We ran r2SCANh on AgInTe2O8 (space group C2/m, no. 12) (+3% equibiaxial strain in (001), other strain components zero) and found that its theoretical band gap is 1.33 eV.
When PdPtH6 (space group R-3, no. 148) (under biaxial strain of -0.8% in the (10-10) plane) is calculated with r2SCAN, the lattice constant c is 11.43 Å, the density is 7.554 g/cm³, the mean distance to the nearest neighbour is 1.680 Å, the shortest distance from Pd to its first shell of neighbours is 1.719 Å, the longest distance from Pd to its first shell of neighbours is 1.724 Å and the strain normal to the (10-10) plane is 0.655 %.
We ran PBEsol on CaPd3ZnAl (space group P2/m, no. 10) (in the CaNi3ZnAl lattice) and found that its density of states within about 0.2 eV of the Fermi level is 0.381 states/eV per atom.
When TiNbMo4 (space group P-3m1, no. 164) is calculated with HSE06, the volume is 15.7 Å³/atom.
When HgBiAs (space group R3m, no. 160) is calculated with PET-OMat-S (machine-learned potential) (remark: doubtful: it relaxed to a cell whose proportions differ from the given one's by over 8%), the shear modulus (Hill average) is 7.09 GPa, the Young's modulus (Hill average) is 18.86 GPa, the elastic constant C11 is 42.24 GPa, the elastic constant C12 is 21.10 GPa, the elastic constant C13 is 11.61 GPa and the elastic constant C33 is 16.95 GPa.
When W2GaP (space group P4mm, no. 99) is calculated with HSE06, the lowest optical phonon at the zone centre (negative if imaginary) is 130.4 cm⁻¹.
When Na2TaNb5O16 (space group P1) is calculated with HSE06+BSE, the binding energy of the lowest direct exciton is 0.692 eV, the energy of the lowest bright exciton is 3.934 eV and the refractive index at 589 nm with excitons is 2.335.
We ran r2SCAN on RbAu2PSe4 (space group I222, no. 23) (at p = 1.5 GPa) and found that its lowest optical phonon at the zone centre (negative if imaginary) is 12.83 cm⁻¹.
When ordered Mg0.5Zn3.5S3O (space group P3m1, no. 156) is calculated with r2SCAN, the mean electron mass is 0.21 m_e.
When ordered ZrVSi0.25Ge0.75 (space group I4mm, no. 107) is calculated with r2SCAN+SOC, the energy of formation is -0.77 eV/atom.
We ran HSEsol on Li6AsSb (space group P-6m2) and found that its theoretical band gap is 0.88 eV.
We ran LDA on Heusler MnFe2Si (+2.4% shear, axes [110] and [001]) and found that its net moment is 0.75 μB/atom. Experiment gives unstrained MnFe2Si (L2_1, Fm-3m) a saturation moment per atom of 0.44 μB.